Simulation summary

## LaBiGa2O6 in P-3m1
MACE-MPA-0 (machine-learned potential) results
elastic tensor component C44: 88.72 GPa